CsPd4P3 (P4/mmm); DFT-r2SCAN; density 6.60 g/cm³; cohesive energy 3.88 eV/atom; states at Fermi level 0.49 per eV per atom